Q: What does r²SCAN give for Sc2ZnN (P63/mmc)?
A: The ratio of the second-largest to the largest principal plasma energy is 1, the solar absorptance of a flat surface is 47 %, the light transmittance τ_v of a layer of thickness 10 nm under daylight illumination is 51 %, the quasi-static Q_LSPR (−ε_1/ε_2) at 633 nm is 0.19, the reflectivity at 633 nm is 44 % and the reflectance contrast between polarisations at 633 nm is 5 points.

Task: estimate the r2SCAN+rVV10 result for 4H-niobium diselenide (P6̄m2, #187).
Answer: ratio of the second-largest to the largest principal plasma energy 1, solar absorptance of a flat surface 66 %, light transmittance τ_v of a layer of thickness 10 nm under daylight illumination 46 %, quasi-static Q_LSPR (−ε_1/ε_2) at 633 nm 0.00, reflectivity at 633 nm 32 % and reflectance contrast between polarisations at 633 nm 11 points

Q: What does r2SCAN+rVV10 give for L10 NiPt (P4/mmm)?
A: The ratio of the second-largest to the largest principal plasma energy is 1, the solar absorptance of a flat surface is 27 %, the light transmittance τ_v of a layer of thickness 10 nm under daylight illumination is 19 %, the quasi-static Q_LSPR (−ε_1/ε_2) at 633 nm is 0.73, the reflectivity at 633 nm is 72 % and the reflectance contrast between polarisations at 633 nm is 3 points.

Task: estimate the r²SCAN result for B1 yttrium monotelluride.
Answer: ratio of the second-largest to the largest principal plasma energy 1, solar absorptance of a flat surface 42 %, light transmittance τ_v of a layer of thickness 10 nm under daylight illumination 78 %, quasi-static Q_LSPR (−ε_1/ε_2) at 800 nm 2.23, reflectivity at 800 nm 76 % and reflectance contrast between polarisations at 800 nm 0 points